Simulation summary

At the r2SCAN molecular dynamics level, the recoil ejection of Hf from the surface of amorphous HfO2 with 6.7 OH per nm², then modified (OH replaced by Cl: 3.3 per nm²) (kick along the outward normal to the Hf atom, which has 5 Hf-O and 2 Hf-Cl bonds to the surface and lies 3.39 Å below the highest atom, 1.19 nm² cell at 0 K, one trajectory after a recoil of 15.57 eV, the departing fragment being the kicked atoms with any ligands that hung on them, less any that have broken away) (remark: may be off, as the trajectory didn't conserve energy well; a learned potential made the glass) shows a kinetic energy of the departing fragment along the normal (at 166.49 fs) of 1.30 eV, a kinetic energy of the departing fragment along the normal (at 210.94 fs) of 1.24 eV, a kinetic energy of the departing fragment along the normal (at 257.84 fs) of 1.34 eV, a kinetic energy of the departing fragment along the normal (at 309.67 fs) of 0.56 eV, a kinetic energy of the departing fragment along the normal (at 404.06 fs) of 0.28 eV and a kinetic energy of the departing fragment along the normal (at 458.55 fs) of 1.42 eV.